- Ca3ZnO4 (No. 38): vdW-DF3-opt2 electron effective mass 0.40 mₑ
- NaLiZnS2 (No. 156), +0.75% (0001) biaxial strain: DFT-PBEsol electron effective mass 0.20 mₑ
- K2AgAuS2 (No. 12): DFT (LDA) electron effective mass 0.39 mₑ
- Na2H16SO12 (No. 2), +2.25% (001) biaxial strain: HSE06+D3 electron effective mass 0.52 mₑ